Computed values

## NaGaSbH (P6_3mc)
PBEsol results
heat of formation: -0.23 eV/atom